{"formula": "rhombohedral LaCsSTe", "sg": "R3m", "xc": "MN15", "calculated band-gap energy [eV]": 3.2}
{"formula": "monoclinic Mg2Pd3Zn4", "sg": "C2/m", "case": "(010) surface plane, 5.9 Å thin film", "xc": "r²SCAN", "calculated band-gap energy [eV]": 0.0}
{"formula": "GaAlSe3", "sg": "Cmc21", "case": "sheet, 1 layer", "xc": "GW (G₀W₀@r2SCAN)", "calculated band-gap energy [eV]": 3.6}
{"formula": "monoclinic Ag2HgSnS3Te", "sg": "Cm", "case": "(010) surface plane, 12.3 Å thin film", "xc": "HSE", "calculated band-gap energy [eV]": 1.7}
{"formula": "orthorhombic LaZnAl", "sg": "Pnma", "case": "(100) surface plane, 11.5 Å thin film", "xc": "r²SCAN", "calculated band-gap energy [eV]": 0.0}
{"formula": "tetragonal V4WRu", "sg": "P4/mmm", "case": "(110) surface plane, 8.4 Å thin film", "xc": "r2SCAN+SOC", "calculated band-gap energy [eV]": 0.0}
{"formula": "monoclinic Mn4PSb2As", "sg": "Pm", "xc": "HSE", "calculated band-gap energy [eV]": 0.0}
{"formula": "tetragonal WMoPt4", "sg": "P4/mmm", "xc": "r²SCAN", "calculated band-gap energy [eV]": 0.0}